- Heusler TiNi2Sn (110), film thickness 8.5 Å: r2SCAN+rVV10 E_surf 1.82 J m⁻²
- AgCuSn (110) (space group F-43m), film thickness 6.4 Å: PBEsol E_surf 0.94 J m⁻²
- TiV2Ru (110) (space group F-43m), film thickness 10.6 Å: vdW-DF-cx (remark: doubtful: it includes the strain energy of another functional's geometry) E_surf 2.85 J m⁻²
- Mg4In2N (110) (space group I41/amd), film thickness 6.2 Å: PBEsol E_surf 1.04 J m⁻²
- Cu4ZnAl (010) (space group C2/m), film thickness 7.0 Å: r2SCAN+D3(BJ) E_surf 2.14 J m⁻²
- Rb2NiS2 (010) (space group Immm), film thickness 10.7 Å: PET-OMat-S (machine-learned potential) E_surf 0.51 J m⁻²
- VSiSb (100) (space group P4/nmm), film thickness 8.8 Å: r2SCAN+rVV10 E_surf 1.76 J m⁻²
- MnFe3PtNi3 (110) (space group P4mm), film thickness 5.5 Å: r2SCAN E_surf 2.24 J m⁻²